Simulation summary

| Formula | System | Functional | Remark | E_TS − E(gas-phase reactant) [eV] |
|---|---|---|---|---|
| dissociation of adsorbed HCHO into adsorbed CH₂ and O on Ru(0001) with 1.3 preadsorbed ethylbenzene molecules per nm² | 1.59 nm² cell, PhEt: ethylbenzene | RPBE//rev-vdW-DF2 | any barrier to entering the layer is left out | 0.36 |
| MoOCl₄(ads) → MoCl₄(ads) + O(ads) on Mo(321) at a Cl precoverage of 7.2 nm⁻² | 1.11 nm² cell | RPBE//rev-vdW-DF2 | the layer rearranges into a higher form than its reference, and a lower one may exist; any barrier to entering the layer is left out; further bonds break past the saddle | 0.89 |